Calculated properties

Task: estimate the the study of a defect in HSE06 (with r2SCAN+rVV10's lattice and size correction) result for Bi on Se's site in orthorhombic BiSbSe3 (Pnma).
Answer: defect's donor level by HSE06, below the conduction-band bottom 0.63 eV, defect's acceptor level by HSE06, above the valence-band top 0.81 eV and defect's deepest level by HSE06, from the nearer band edge 0.63 eV

Q: What does the study of a defect in HSE06 (with r2SCAN's lattice and size correction) give for Mn on Mg's site in MgZnO2 (P3m1)?
A: The defect's donor level by HSE06, below the conduction-band bottom is 2.20 eV and the defect's deepest level by HSE06, from the nearer band edge is 1.35 eV.